Ca₃Ag₄Si₃ [P2₁/c] | r2SCAN | theoretical bandgap: 0.00 eV
CoPd₃Ge₂(20-21) [P-62m] | r2SCAN | specific surface energy: 1.46 J/m2
AcNiO3 [Pm-3m] | r2SCAN+U | largest atomic magnetic moment: 1.23 μ_B | magnetisation μ_0M: 0.20 T | magnitude of the spin polarisation P at the Fermi energy: 100 % | E(lowest non-FM order) − E(FM): 127 meV per magnetic atom
CoZrRuO₆ [P-31c] | r2SCAN+U | average volume per atom: 10.4 A^3/atom
La12Ni6Au [Im-3] | r2SCAN | E_form: -0.29 eV atom⁻¹
Ca₂PdIrF₈ [P-1] | HSE06 | total magnetic moment per atom: 0.00 μB per atom
Sr3RhO5 [Pcca] | r2SCAN | E_form: -2.38 eV atom⁻¹
MgTiNi₂(331) [Fm-3m], no spin | r2SCAN | specific surface energy: 1.78 J/m2